At the r²SCAN+D3(BJ) level, monoclinic strontium superoxide (SrO4) (P2/m) shows a D(E) averaged from about 0.2 eV below to about 0.2 eV above E_F of 1.177 states/eV per atom.
According to DFT (PBEsol), tetragonal K-Al compound K2Al3 (I4/mmm) has an atomic volume of 30 Å³ per atom.